First-principles data

When a C atom (bonded to 3 H and N; one of 6 alike) of intact adsorbed HfCp(NMe2)3 on am-SiO<sub>2</sub> with a surface F concentration of 4.1 at./nm² (areal coverage of 0.69 per square nanometer) is calculated with r²SCAN ΔSCF on r²SCAN+rVV10 geometries (remark: not checked against measurements; one small patch, and a learned potential made the glass; the surface is metastable, as it has a lower form), the core-level C 1s binding-energy shift (relative to C bonded to 3 H and N in gaseous HfCp(NMe2)3) is 0.58 eV, the initial-state part of the C 1s shift (relative to C bonded to 3 H and N in gaseous HfCp(NMe2)3) is 1.08 eV and the final-state (screening) part of the C 1s shift (relative to C bonded to 3 H and N in gaseous HfCp(NMe2)3) is -0.50 eV.